{"formula": "HfSiO4", "sg": "I4_1/amd", "case": "substitutional bismuth impurity at the hafnium site (Bi_Hf), in its lowest form at each charge", "xc": "DFT-r2SCAN", "remark": "not checked against measurements", "lowest principal value of the elastic dipole (positive if it expands the crystal) (charge +1, Fermi level at the valence band top) [eV]": 3.3, "middle principal value of the elastic dipole (positive if it expands the crystal) (charge +1, Fermi level at the valence band top) [eV]": 3.3, "highest principal value of the elastic dipole (positive if it expands the crystal) (charge +1, Fermi level at the valence band top) [eV]": 6.3}
{"formula": "rutile GeO2", "case": "substitutional nickel impurity at the germanium site (Ni_Ge), in its lowest form at each charge", "xc": "DFT-r2SCAN", "remark": "the supercell may bias an open shell's anisotropy; not checked against measurements", "lowest principal value of the elastic dipole (positive if it expands the crystal) (charge -1, Fermi level at the valence band top) [eV]": 0.1, "middle principal value of the elastic dipole (positive if it expands the crystal) (charge -1, Fermi level at the valence band top) [eV]": 0.2, "highest principal value of the elastic dipole (positive if it expands the crystal) (charge -1, Fermi level at the valence band top) [eV]": 8.7}
{"formula": "diamond cubic Si", "sg": "Fd-3m", "case": "vacancy of Si next to interstitial Cl, in its lowest form at each charge", "xc": "DFT-r2SCAN", "remark": "the spin is unsure", "lowest principal value of the elastic dipole (positive if it expands the crystal) (charge +1, Fermi level at the valence band top) [eV]": 3.2, "middle principal value of the elastic dipole (positive if it expands the crystal) (charge +1, Fermi level at the valence band top) [eV]": 7.0, "highest principal value of the elastic dipole (positive if it expands the crystal) (charge +1, Fermi level at the valence band top) [eV]": 9.1}
{"formula": "hexagonal GaN", "case": "silicon-hydrogen pair (Si_Ga–H_i), in its lowest form at each charge", "xc": "DD-r2SCAN", "remark": "not checked against measurements", "lowest principal value of the elastic dipole (positive if it expands the crystal) (charge 0) [eV]": -6.2, "middle principal value of the elastic dipole (positive if it expands the crystal) (charge 0) [eV]": -3.1, "highest principal value of the elastic dipole (positive if it expands the crystal) (charge 0) [eV]": -0.7}
{"formula": "sinoite (Si2N2O)", "case": "substitutional chromium impurity at the silicon site (Cr_Si), in its lowest form at each charge", "xc": "DFT-r2SCAN", "remark": "the supercell may bias an open shell's anisotropy; not checked against measurements", "lowest principal value of the elastic dipole (positive if it expands the crystal) (charge 0) [eV]": 2.2, "middle principal value of the elastic dipole (positive if it expands the crystal) (charge 0) [eV]": 4.9, "highest principal value of the elastic dipole (positive if it expands the crystal) (charge 0) [eV]": 7.3}
{"formula": "θ-Al2O3", "case": "vacancy-vacancy pair (V_O–V_O), in its lowest form at each charge", "xc": "DFT-r2SCAN", "remark": "not checked against measurements", "lowest principal value of the elastic dipole (positive if it expands the crystal) (charge 0) [eV]": -12.1, "middle principal value of the elastic dipole (positive if it expands the crystal) (charge 0) [eV]": -2.7, "highest principal value of the elastic dipole (positive if it expands the crystal) (charge 0) [eV]": -1.2}
{"formula": "HfZrO4", "sg": "Pc", "case": "vacancy of O next to a vacancy of Zr, an ordered alloy, in its lowest form at each charge", "xc": "DD-r2SCAN", "remark": "the supercell may bias an open shell's anisotropy; not checked against measurements", "lowest principal value of the elastic dipole (positive if it expands the crystal) (charge -3, Fermi level at the valence band top) [eV]": 0.5, "middle principal value of the elastic dipole (positive if it expands the crystal) (charge -3, Fermi level at the valence band top) [eV]": 12.4, "highest principal value of the elastic dipole (positive if it expands the crystal) (charge -3, Fermi level at the valence band top) [eV]": 15.3}
{"formula": "β-Si3N4", "sg": "P6_3/m", "case": "phosphorus-phosphorus pair (P_Si–P_Si), in its lowest form at each charge", "xc": "DD-r2SCAN", "remark": "not checked against measurements", "lowest principal value of the elastic dipole (positive if it expands the crystal) (charge -2, Fermi level at the valence band top) [eV]": 2.2, "middle principal value of the elastic dipole (positive if it expands the crystal) (charge -2, Fermi level at the valence band top) [eV]": 6.8, "highest principal value of the elastic dipole (positive if it expands the crystal) (charge -2, Fermi level at the valence band top) [eV]": 10.5}
{"formula": "monoclinic ZrO2", "sg": "P21/c", "case": "F on O's site next to N on O's site, in its lowest form at each charge", "xc": "DD-r2SCAN", "remark": "the pair may not be bound; the supercell may bias an open shell's anisotropy; not checked against measurements", "lowest principal value of the elastic dipole (positive if it expands the crystal) (charge +3, Fermi level at the valence band top) [eV]": -1.9, "middle principal value of the elastic dipole (positive if it expands the crystal) (charge +3, Fermi level at the valence band top) [eV]": 8.0, "highest principal value of the elastic dipole (positive if it expands the crystal) (charge +3, Fermi level at the valence band top) [eV]": 11.0}
{"formula": "4H-SiC", "sg": "P6_3mc", "case": "fluorine interstitial (F_i), in its lowest form at each charge", "xc": "DD-r2SCAN", "remark": "not checked against measurements", "lowest principal value of the elastic dipole (positive if it expands the crystal) (charge -1, Fermi level at the valence band top) [eV]": 11.4, "middle principal value of the elastic dipole (positive if it expands the crystal) (charge -1, Fermi level at the valence band top) [eV]": 11.4, "highest principal value of the elastic dipole (positive if it expands the crystal) (charge -1, Fermi level at the valence band top) [eV]": 16.3}
{"formula": "zinc-blende GaP", "case": "substitutional oxygen impurity at the phosphorus site (O_P), in its lowest form at each charge", "xc": "DD-r2SCAN", "remark": "not checked against measurements", "lowest principal value of the elastic dipole (positive if it expands the crystal) (charge 0) [eV]": -10.9, "middle principal value of the elastic dipole (positive if it expands the crystal) (charge 0) [eV]": -10.9, "highest principal value of the elastic dipole (positive if it expands the crystal) (charge 0) [eV]": 0.8}
{"formula": "wurtzite AlN", "case": "gallium-oxygen pair (Ga_Al–O_N), in its lowest form at each charge", "xc": "DFT-HSE06", "remark": "not checked against measurements", "lowest principal value of the elastic dipole (positive if it expands the crystal) (charge +1, Fermi level at the valence band top) [eV]": -2.0, "middle principal value of the elastic dipole (positive if it expands the crystal) (charge +1, Fermi level at the valence band top) [eV]": -1.6, "highest principal value of the elastic dipole (positive if it expands the crystal) (charge +1, Fermi level at the valence band top) [eV]": 7.5}
{"formula": "diamond (C)", "case": "substitutional arsenic atom (As_C), in its lowest form at each charge", "xc": "DFT-HSE06", "lowest principal value of the elastic dipole (positive if it expands the crystal) (charge 0) [eV]": 25.8, "middle principal value of the elastic dipole (positive if it expands the crystal) (charge 0) [eV]": 38.1, "highest principal value of the elastic dipole (positive if it expands the crystal) (charge 0) [eV]": 38.1}
{"formula": "monoclinic HfO2", "case": "substitutional vanadium impurity at the hafnium site, in its lowest form at each charge", "xc": "DFT-r2SCAN", "remark": "the supercell may bias an open shell's anisotropy; not checked against measurements", "lowest principal value of the elastic dipole (positive if it expands the crystal) (charge 0) [eV]": -10.6, "middle principal value of the elastic dipole (positive if it expands the crystal) (charge 0) [eV]": -7.6, "highest principal value of the elastic dipole (positive if it expands the crystal) (charge 0) [eV]": -5.3}
{"formula": "Nb", "sg": "Im-3m", "case": "Ag on Nb's site next to a vacancy of Nb, in the lowest form on its migration path", "xc": "RPBE", "remark": "a rival form or path lies close; the same calculation in PBEsol missed its lab check", "lowest principal value of the elastic dipole (positive if it expands the crystal) [eV]": -8.7, "middle principal value of the elastic dipole (positive if it expands the crystal) [eV]": -8.7, "highest principal value of the elastic dipole (positive if it expands the crystal) [eV]": -6.5}
{"formula": "bixbyite In2O3", "case": "interstitial oxygen (O_i), in its lowest form at each charge", "xc": "DFT-HSE06", "remark": "not checked against measurements", "lowest principal value of the elastic dipole (positive if it expands the crystal) (charge +2, Fermi level at the valence band top) [eV]": 7.1, "middle principal value of the elastic dipole (positive if it expands the crystal) (charge +2, Fermi level at the valence band top) [eV]": 12.3, "highest principal value of the elastic dipole (positive if it expands the crystal) (charge +2, Fermi level at the valence band top) [eV]": 17.4}
{"formula": "InGaZnO4", "sg": "P2/m", "case": "substitutional rhenium impurity at the gallium site (Re_Ga), with its cations ordered, in its lowest form at each charge", "xc": "DFT-r2SCAN", "remark": "the supercell may bias an open shell's anisotropy; not checked against measurements", "lowest principal value of the elastic dipole (positive if it expands the crystal) (charge +2, Fermi level at the valence band top) [eV]": 6.4, "middle principal value of the elastic dipole (positive if it expands the crystal) (charge +2, Fermi level at the valence band top) [eV]": 9.2, "highest principal value of the elastic dipole (positive if it expands the crystal) (charge +2, Fermi level at the valence band top) [eV]": 17.9}
{"formula": "beta-Ga2O3", "sg": "C2/m", "case": "N on O's site, in its lowest form at each charge", "xc": "DFT-HSE06", "remark": "not checked against measurements", "lowest principal value of the elastic dipole (positive if it expands the crystal) (charge -1, Fermi level at the valence band top) [eV]": 3.5, "middle principal value of the elastic dipole (positive if it expands the crystal) (charge -1, Fermi level at the valence band top) [eV]": 3.7, "highest principal value of the elastic dipole (positive if it expands the crystal) (charge -1, Fermi level at the valence band top) [eV]": 5.1}
{"formula": "low quartz (SiO2)", "case": "boron-carbon pair (B_Si–C_Si), in its lowest form at each charge", "xc": "DFT-HSE06", "remark": "the supercell may bias an open shell's anisotropy; not checked against measurements", "lowest principal value of the elastic dipole (positive if it expands the crystal) (charge 0) [eV]": -8.4, "middle principal value of the elastic dipole (positive if it expands the crystal) (charge 0) [eV]": 0.6, "highest principal value of the elastic dipole (positive if it expands the crystal) (charge 0) [eV]": 2.5}
{"formula": "rock-salt MgO", "case": "boron-fluorine pair (B_Mg–F_O), in its lowest form at each charge", "xc": "DFT-r2SCAN", "remark": "not checked against measurements", "lowest principal value of the elastic dipole (positive if it expands the crystal) (charge +2, Fermi level at the valence band top) [eV]": 2.6, "middle principal value of the elastic dipole (positive if it expands the crystal) (charge +2, Fermi level at the valence band top) [eV]": 4.4, "highest principal value of the elastic dipole (positive if it expands the crystal) (charge +2, Fermi level at the valence band top) [eV]": 9.9}
{"formula": "W", "sg": "Im-3m", "case": "interstitial N, in the lowest form on its migration path", "xc": "DFT-r2SCAN", "remark": "the same calculation in PBEsol missed its lab check", "lowest principal value of the elastic dipole (positive if it expands the crystal) [eV]": 7.9, "middle principal value of the elastic dipole (positive if it expands the crystal) [eV]": 7.9, "highest principal value of the elastic dipole (positive if it expands the crystal) [eV]": 29.5}
{"formula": "zinc-blende GaAs", "sg": "F-43m", "case": "substitutional fluorine impurity at the arsenic site (F_As), in its lowest form at each charge", "xc": "DD-r2SCAN", "lowest principal value of the elastic dipole (positive if it expands the crystal) (charge 0) [eV]": -12.5, "middle principal value of the elastic dipole (positive if it expands the crystal) (charge 0) [eV]": -7.1, "highest principal value of the elastic dipole (positive if it expands the crystal) (charge 0) [eV]": 1.8}
{"formula": "wurtzite ZnO", "sg": "P63mc", "case": "Al on Zn's site next to a vacancy of Zn, in its lowest form at each charge", "xc": "DFT-r2SCAN", "remark": "not checked against measurements", "lowest principal value of the elastic dipole (positive if it expands the crystal) (charge -1, Fermi level at the valence band top) [eV]": -4.6, "middle principal value of the elastic dipole (positive if it expands the crystal) (charge -1, Fermi level at the valence band top) [eV]": -4.0, "highest principal value of the elastic dipole (positive if it expands the crystal) (charge -1, Fermi level at the valence band top) [eV]": -2.8}
{"formula": "fcc Cu", "case": "platinum-vacancy pair (Pt_Cu–V_Cu), in the lowest form on its migration path", "xc": "DFT-r2SCAN", "remark": "the same calculation in PBEsol missed its lab check", "lowest principal value of the elastic dipole (positive if it expands the crystal) [eV]": -0.1, "middle principal value of the elastic dipole (positive if it expands the crystal) [eV]": 0.7, "highest principal value of the elastic dipole (positive if it expands the crystal) [eV]": 0.9}
{"formula": "ZrSiO4", "sg": "I41/amd", "case": "F on O's site next to interstitial H, in its lowest form at each charge", "xc": "DD-r2SCAN", "remark": "not checked against measurements", "lowest principal value of the elastic dipole (positive if it expands the crystal) (charge 0) [eV]": -1.3, "middle principal value of the elastic dipole (positive if it expands the crystal) (charge 0) [eV]": 2.3, "highest principal value of the elastic dipole (positive if it expands the crystal) (charge 0) [eV]": 10.4}
{"formula": "hcp Ru", "sg": "P63/mmc", "case": "Sc on Ru's site", "xc": "RPBE", "remark": "the same calculation in PBEsol missed its lab check", "lowest principal value of the elastic dipole (positive if it expands the crystal) [eV]": 8.3, "middle principal value of the elastic dipole (positive if it expands the crystal) [eV]": 8.3, "highest principal value of the elastic dipole (positive if it expands the crystal) [eV]": 12.9}
{"formula": "A-La2O3", "case": "missing oxygen atom (V_O), in its lowest form at each charge", "xc": "DFT-HSE06", "remark": "not checked against measurements", "lowest principal value of the elastic dipole (positive if it expands the crystal) (charge +2, Fermi level at the valence band top) [eV]": 1.4, "middle principal value of the elastic dipole (positive if it expands the crystal) (charge +2, Fermi level at the valence band top) [eV]": 1.4, "highest principal value of the elastic dipole (positive if it expands the crystal) (charge +2, Fermi level at the valence band top) [eV]": 3.4}
{"formula": "C54 TiSi2", "sg": "Fddd", "case": "Mo on Ti's site", "xc": "DFT-r2SCAN", "remark": "not checked against measurements", "lowest principal value of the elastic dipole (positive if it expands the crystal) [eV]": -3.1, "middle principal value of the elastic dipole (positive if it expands the crystal) [eV]": -2.6, "highest principal value of the elastic dipole (positive if it expands the crystal) [eV]": -2.4}